DFT results

rutile hafnia was studied in r2SCAN+rVV10 (remark: doubtful: it includes the strain energy of another functional's geometry), where its E − E_fluorite equals -25.23 meV/atom. Within rSCAN, rutile-type ZrO2 (space group P42/mnm) (remark: doubtful: it includes the strain energy of another functional's geometry) is found to have an E − E_fluorite of 7.31 meV/atom.